DFT results

Compound & Symmetry & System & Theory & Result & observed \\
\hline
trigonal Li9Sr2Cu19 intermetallic & P-3m1, no. 164 & - & r2SCAN+rVV10 & mean specific surface energy of the Wulff polyhedron 0.63 J m⁻²; fractional area of the dominant set of symmetry-equivalent faces on the Wulff polyhedron 61 %; flatness of the Wulff polyhedron 3.01; Wulff shape elongation 1; particle sphericity from the Wulff construction 0.74; E_form (5 nm NP) 0.128 eV atom⁻¹ & - \\
orthorhombic aluminum tin sulfide (Al2SnS4) & Pnna, no. 52 & - & r2SCAN+rVV10 & mean specific surface energy of the Wulff polyhedron 0.35 J m⁻²; fractional area of the dominant set of symmetry-equivalent faces on the Wulff polyhedron 47 %; flatness of the Wulff polyhedron 1.19; Wulff shape elongation 1.89; particle sphericity from the Wulff construction 0.84; E_form (5 nm NP) -0.946 eV atom⁻¹ & - \\
monoclinic cobalt gallium oxide (Co2Ga4O9) & C2/m, no. 12 & - & DFT (r2SCAN) & mean specific surface energy of the Wulff polyhedron 0.92 J m⁻²; fractional area of the dominant set of symmetry-equivalent faces on the Wulff polyhedron 50 %; flatness of the Wulff polyhedron 1.97; Wulff shape elongation 1.04; particle sphericity from the Wulff construction 0.76; E_form (5 nm NP) -1.702 eV atom⁻¹ & - \\
CsTi3Sb4Te & P6/mmm & - & r2SCAN+rVV10 & mean specific surface energy of the Wulff polyhedron 0.49 J m⁻²; fractional area of the dominant set of symmetry-equivalent faces on the Wulff polyhedron 54 %; flatness of the Wulff polyhedron 2.37; Wulff shape elongation 1; particle sphericity from the Wulff construction 0.82; E_form (5 nm NP) -0.448 eV atom⁻¹ & - \\
kesterite Ag2ZnSiSe4 & - & face: (0 0 1) & r2SCAN+rVV10 & mean specific surface energy of the Wulff polyhedron 0.49 J m⁻²; fractional area of the dominant set of symmetry-equivalent faces on the Wulff polyhedron 67 %; flatness of the Wulff polyhedron 1; Wulff shape elongation 1.14; particle sphericity from the Wulff construction 0.92; E_form (5 nm NP) -0.351 eV atom⁻¹ & - \\
NaCaReO5 & P4/nmm & - & DFT (r2SCAN) & mean specific surface energy of the Wulff polyhedron 0.35 J m⁻²; fractional area of the dominant set of symmetry-equivalent faces on the Wulff polyhedron 53 %; flatness of the Wulff polyhedron 2.21; Wulff shape elongation 1; particle sphericity from the Wulff construction 0.83; E_form (5 nm NP) -2.271 eV atom⁻¹ & - \\
ScZr3N4 & Pm-3m & - & DFT (r2SCAN) & mean specific surface energy of the Wulff polyhedron 1.54 J m⁻²; fractional area of the dominant set of symmetry-equivalent faces on the Wulff polyhedron 100 %; flatness of the Wulff polyhedron 1; Wulff shape elongation 1; particle sphericity from the Wulff construction 0.81; E_form (5 nm NP) -1.854 eV atom⁻¹ & - \\
cubic manganese tin carbide (Mn6Sn2C) & Fm-3m, no. 225 & face: (1 0 0) & DFT (r2SCAN) & mean specific surface energy of the Wulff polyhedron 1.08 J m⁻²; flatness of the Wulff polyhedron 1; Wulff shape elongation 1; E_form (5 nm NP) 0.053 eV atom⁻¹; contribution of {100} to the surface area of the equilibrium crystal shape (ECS) 4 % & - \\
Ba3MgSi2O8 & P-3m1 & - & DFT (r2SCAN) & mean specific surface energy of the Wulff polyhedron 0.90 J m⁻²; fractional area of the dominant set of symmetry-equivalent faces on the Wulff polyhedron 43 %; flatness of the Wulff polyhedron 1; Wulff shape elongation 1.1; particle sphericity from the Wulff construction 0.93; E_form (5 nm NP) -3.116 eV atom⁻¹ & - \\
orthorhombic lithium yttrium silicide (LiY7Si8) & Pmmn, no. 59 & - & DFT (r2SCAN) & mean specific surface energy of the Wulff polyhedron 0.69 J m⁻²; fractional area of the dominant set of symmetry-equivalent faces on the Wulff polyhedron 58 %; flatness of the Wulff polyhedron 2.63; Wulff shape elongation 1.26; particle sphericity from the Wulff construction 0.73; E_form (5 nm NP) -0.650 eV atom⁻¹ & - \\
xenotime yttrium orthophosphate & - & - & DFT (r2SCAN) & mean specific surface energy of the Wulff polyhedron 0.94 J m⁻²; fractional area of the dominant set of symmetry-equivalent faces on the Wulff polyhedron 63 %; flatness of the Wulff polyhedron 1; Wulff shape elongation 1.79; particle sphericity from the Wulff construction 0.84; E_form (5 nm NP) -3.200 eV atom⁻¹ & - \\
orthorhombic zinc(II) selenide (ZnSe) & Pbam, no. 55 & - & r2SCAN+rVV10 & mean specific surface energy of the Wulff polyhedron 0.53 J m⁻²; flatness of the Wulff polyhedron 1.15; Wulff shape elongation 1.22; E_form (5 nm NP) -0.707 eV atom⁻¹ & ZnSe (F-43m): surface energy = 0.6 J/m² ((110) face, fracture energy, fracture experiments) \\
hexagonal strontium platinum carbide (SrPtC4) & P6/mmm, no. 191 & - & DFT (r2SCAN) & mean specific surface energy of the Wulff polyhedron 0.58 J m⁻²; fractional area of the dominant set of symmetry-equivalent faces on the Wulff polyhedron 65 %; flatness of the Wulff polyhedron 6.42; Wulff shape elongation 1; particle sphericity from the Wulff construction 0.56; E_form (5 nm NP) -0.130 eV atom⁻¹ & - \\
monoclinic Sn3VMo3SbO16 & P21/m, no. 11 & - & DFT (r2SCAN) & mean specific surface energy of the Wulff polyhedron 0.19 J m⁻²; fractional area of the dominant set of symmetry-equivalent faces on the Wulff polyhedron 39 %; flatness of the Wulff polyhedron 1.16; particle sphericity from the Wulff construction 0.75; E_form (5 nm NP) -1.898 eV atom⁻¹ & - \\
trigonal Sc3Hf3Hg2PbB8N & P3m1, no. 156 & - & DFT (r2SCAN) & mean specific surface energy of the Wulff polyhedron 0.80 J m⁻²; fractional area of the dominant set of symmetry-equivalent faces on the Wulff polyhedron 74 %; flatness of the Wulff polyhedron 5.92; Wulff shape elongation 1; particle sphericity from the Wulff construction 0.58; E_form (5 nm NP) -0.780 eV atom⁻¹ & - \\
monoclinic bismuth zirconium oxide (Bi2Zr6O15) & P21, no. 4 & - & DFT (r2SCAN) & mean specific surface energy of the Wulff polyhedron 0.66 J m⁻²; fractional area of the dominant set of symmetry-equivalent faces on the Wulff polyhedron 58 %; flatness of the Wulff polyhedron 2.81 & - \\